Simulation summary

We ran ωB97X-D3(BJ) on the gas-phase protolysis Cu(hfac)(cod) + HI → Cu(cod)I + Hhfac (Hhfac: hexafluoroacetylacetone (enol), cod: 1,5-cyclooctadiene, hfac: hexafluoroacetylacetonate) and found that its d(Cu-O) for the reacting bond of reactant 1 is 1.99 Å, its Mayer bond index for the Cu-O bond that reacts in the first reactant is 0.80, its Cu Hirshfeld charge (first reactant) is 0.42 e, its bond distance d(H–I) (reactant 2, reacting bond) is 1.61 Å and its second-reactant Mayer bond order for the H–I bond that undergoes reaction is 0.99.